DFT results

fragmentation of a free NbF molecule into Nb⁺ + F⁻ by inelastic electron scattering | r2SCAN-D4//ωB97X-D3(BJ) (remark: not checked against measurements; an atom's spin-orbit lowering may be too small) | reaction threshold energy from thermochemistry at 0 K 9.62 eV
the gas-phase dissociative ionization e⁻ + AsH2(SMe) → AsH(SMe)⁺ + H + 2 e⁻ | ωB97M-V//ωB97X-D3(BJ) (remark: not checked against measurements) | reaction threshold energy from thermochemistry at 0 K 10.41 eV
gas-phase ion-pair formation e⁻ + c-Si5H10 → H9Si5⁺ (SMILES [SiH]1[SiH2][SiH2][SiH2][SiH2]1) + H⁻ + e⁻, parent molecule: cyclopentasilane | PBE0-D3(BJ)//ωB97X-D3(BJ) (remark: not checked against measurements) | reaction threshold energy from thermochemistry at 0 K 9.62 eV
fragmentation of a free SiCl molecule into atomic silicon and the Cl⁻ anion upon electron capture | PBE0-D3(BJ)//ωB97X-D3(BJ) (remark: not checked against measurements) | reaction threshold energy from thermochemistry at 0 K 0.90 eV
gas-phase dissociative electron attachment e⁻ + Ru(NMe2)2 → Ru(NMe2)⁻ + NMe2 | B2GP-PLYP-D3(BJ)//ωB97X-D3(BJ) (remark: not checked against measurements) | reaction threshold energy from thermochemistry at 0 K 2.44 eV
gas-phase ion-pair formation e⁻ + LaCp → La⁺ + Cp⁻ + e⁻ | PBE0-D3(BJ)//ωB97X-D3(BJ) (remark: not checked against measurements; a ground state's spin is unsure; an atom's spin-orbit lowering may be too small) | reaction threshold energy from thermochemistry at 0 K 7.86 eV
gas-phase dissociative electron attachment e⁻ + Hacnac → CH3C(O)CHC(CH3)NH + CH3⁻, parent molecule: 4-methylamino-3-penten-2-one | PBE0-D3(BJ)//ωB97X-D3(BJ) (remark: not checked against measurements) | reaction threshold energy from thermochemistry at 0 K 3.45 eV
gas-phase ion-pair formation e⁻ + Zr(CH2tBu)Cl3 → Zr(CH2tBu)Cl2⁺ (rearranged) + Cl⁻ + e⁻ | B2GP-PLYP-D3(BJ)//ωB97X-D3(BJ) (remark: not checked against measurements) | reaction threshold energy from thermochemistry at 0 K 7.83 eV
the gas-phase dissociative ionization e⁻ + GeH2Me → GeHMe + H⁺ + 2 e⁻ | PBE0-D3(BJ)//ωB97X-D3(BJ) (remark: not checked against measurements) | reaction threshold energy from thermochemistry at 0 K 16.02 eV
dissociative electron attachment to gas-phase CH₂FCl yielding CH₂Cl⁻ + F | CCSD(T)//ωB97X-D3(BJ) (remark: not checked against measurements) | reaction threshold energy from thermochemistry at 0 K 4.00 eV
the gas-phase dissociative ionization e⁻ + BMe2(OCH2CF3) → BMe2 + OCH2CF3⁺ (rearranged) + 2 e⁻ | B2GP-PLYP-D3(BJ)//ωB97X-D3(BJ) (remark: not checked against measurements) | reaction threshold energy from thermochemistry at 0 K 13.69 eV
the gas-phase dissociative electron attachment e⁻ + HOI → IO⁻ + H | ωB97M-V//ωB97X-D3(BJ) (remark: not checked against measurements) | reaction threshold energy from thermochemistry at 0 K 1.84 eV
the gas-phase dissociative electron attachment e⁻ + SnCl3(SMe) → SnCl2(SMe) + Cl⁻ | B2GP-PLYP-D3(BJ)//ωB97X-D3(BJ) (remark: not checked against measurements) | reaction threshold energy from thermochemistry at 0 K 0.00 eV
dissociative electron attachment to gas-phase Hf(SiH₃)Cl₃ yielding Hf(SiH₃)Cl₂⁻ + Cl | B2GP-PLYP-D3(BJ)//ωB97X-D3(BJ) (remark: not checked against measurements; a ground state's spin is unsure) | reaction threshold energy from thermochemistry at 0 K 4.20 eV
gas-phase ion-pair formation e⁻ + Hdmpd → CH3C(CH)CH3⁺ (rearranged) + CH3CCH2⁻ + e⁻, parent molecule: 2,4-dimethyl-1,3-pentadiene | PBE0-D3(BJ)//ωB97X-D3(BJ) (remark: not checked against measurements) | reaction threshold energy from thermochemistry at 0 K 11.20 eV
gas-phase dissociative attachment (e + WCl₃(NH₂) → NH₂⁻ + WCl₃) | PBE0-D3(BJ)//ωB97X-D3(BJ) (remark: not checked against measurements) | reaction threshold energy from thermochemistry at 0 K 3.01 eV
dissociative electron attachment to gas-phase ScCl₃(AsH₃) producing ScCl₃⁻ and AsH₃ | ωB97M-V//ωB97X-D3(BJ) (remark: not checked against measurements) | reaction threshold energy from thermochemistry at 0 K -1.16 eV
gas-phase dissociative electron attachment e⁻ + SnMe(NMe2)3 → SnMe(NMe2)2⁻ + NMe2 | r2SCAN-D4//ωB97X-D3(BJ) (remark: not checked against measurements) | reaction threshold energy from thermochemistry at 0 K 0.28 eV
gas-phase dissociative electron attachment e⁻ + InMe2(OH) → InMe(OH)⁻ + CH3 | PBE0-D3(BJ)//ωB97X-D3(BJ) (remark: not checked against measurements) | reaction threshold energy from thermochemistry at 0 K 0.98 eV
reaction SeI₄(g) + e⁻ → SeI₃⁺(g) + I⁻(g) + e⁻ | B2GP-PLYP-D3(BJ)//ωB97X-D3(BJ) (remark: not checked against measurements) | reaction threshold energy from thermochemistry at 0 K 5.31 eV
gas-phase ion-pair formation e⁻ + In(MeCp)Me → InMe⁺ + MeCp⁻ + e⁻ | B2GP-PLYP-D3(BJ)//ωB97X-D3(BJ) (remark: not checked against measurements) | reaction threshold energy from thermochemistry at 0 K 6.86 eV
gas-phase dissociative ionization e⁻ + BH2Ph → BHPh + H⁺ + 2 e⁻ | ωB97M-V//ωB97X-D3(BJ) (remark: not checked against measurements) | reaction threshold energy from thermochemistry at 0 K 18.01 eV
dissociative ionization of gas-phase GeH₂FCl by electron impact to give GeH₂F⁺ + Cl + 2e⁻ | r2SCAN-D4//ωB97X-D3(BJ) (remark: not checked against measurements) | reaction threshold energy from thermochemistry at 0 K 12.53 eV
gas-phase ion-pair formation e⁻ + PMe2(NHtBu) → PMe2⁻ + NHtBu⁺ (rearranged) + e⁻ | r2SCAN-D4//ωB97X-D3(BJ) (remark: not checked against measurements) | reaction threshold energy from thermochemistry at 0 K 7.50 eV